DFT results

crystal  functional  min. optical phonon freq. at Γ (imag. as negative) [cm^-1]
sudovikovite (PtSe$_2$)  r2SCAN+rVV10  175.1